Simulation summary

r2SCAN gives recoil-free γ-ray resonance absorption by ruthenium-99 in Ru3 W1 (Pmmn, No. 59) a site-averaged isomer shift δ_IS (rel. to Ru metal) of 0.04 mm/s.
r2SCAN gives the 99Ru Mössbauer spectrum of Nb2Ru3In2 (R-3m) a site-averaged isomer shift δ_IS (rel. to Ru metal) of -0.20 mm/s.
r2SCAN predicts that recoil-free γ-ray resonance absorption by ruthenium-99 in B4 Ca1 Hf1 Ru6 (Pmmm, No. 47) has a site-averaged isomer shift δ_IS (rel. to Ru metal) of -0.16 mm/s.
r2SCAN gives recoil-free γ-ray resonance absorption by ruthenium-99 in Pt2 Ru3 V3 (Pmmm, No. 47) a site-averaged isomer shift δ_IS (rel. to Ru metal) of -0.03 mm/s.
r2SCAN predicts that the 99Ru Mössbauer spectrum of Zr2Ru5GeB2 (P4/mbm) has a site-averaged isomer shift δ_IS (rel. to Ru metal) of -0.28 mm/s.
r2SCAN gives the 99Ru Mössbauer spectrum of Zr2Ru12P7 (P-6) a site-averaged isomer shift δ_IS (rel. to Ru metal) of -0.40 mm/s.
r2SCAN gives the 99Ru Mössbauer spectrum of Ru2SeS3 (P21) a site-averaged isomer shift δ_IS (rel. to Ru metal) of -0.49 mm/s.
r2SCAN gives recoil-free γ-ray resonance absorption by ruthenium-99 in K3 O6 Ru2 (R3, No. 146) a site-averaged isomer shift δ_IS (rel. to Ru metal) of -0.10 mm/s.